Computed values

zinc blende gallium arsenide, Pd at the Ga position, charge 0, spin 3/2, about Td symmetry, nucleus: Ga with 4 As at 2.45 Å, 8.01 Å from the atom with the most spin, mean of 12 alike | DD-PBE0 on HSE06 geometries (remark: the ground state is unsure; the isotropic part lacks core polarization) | isotropic hyperfine parameter a(⁶⁹Ga): 5.40 MHz | ⁶⁹Ga anisotropic hyperfine parameter b (A∥ = a + 2b): 0.66 MHz
wurtzite GaN (space group P63mc), Tc on Ga's site, charge +2, spin 1, about C3v symmetry, nucleus: Ga with 4 N at 1.94 to 1.95 Å, 5.24 Å from the atom with the most spin | r²SCAN on HSE06 geometries (remark: the isotropic part lacks core polarization; in a test radical the isotropic part was over 25% off the all-electron value) | isotropic hyperfine parameter a(⁶⁹Ga): -1.19 MHz | ⁶⁹Ga anisotropic hyperfine parameter b (A∥ = a + 2b): 0.15 MHz
zinc-blende GaP (space group F-43m), Ga on P's site, charge 0, spin 1, about C3v symmetry, nucleus: Ga with 3 P at 2.33 to 2.36 Å and 1 Ga at 2.50 Å, 2.5 Å from the atom with the most spin, mean of 3 alike | DFT-HSE06 (remark: the ground state is unsure; the isotropic part lacks core polarization) | isotropic hyperfine parameter a(⁶⁹Ga): 181 MHz | ⁶⁹Ga anisotropic hyperfine parameter b (A∥ = a + 2b): 33.0 MHz
monoclinic gallium oxide, Re at the Ga position, charge +2, spin 1, on the Ga site with 6 O at a mean 2.00 Å, about C1 symmetry, nucleus: Ga with 6 O at 1.90 to 2.19 Å, 3.18 Å from the atom with the most spin | PBEsol on HSE06 geometries (remark: the isotropic part lacks core polarization) | isotropic hyperfine parameter a(⁶⁹Ga): 73.5 MHz | ⁶⁹Ga anisotropic hyperfine parameter b (A∥ = a + 2b): 1.90 MHz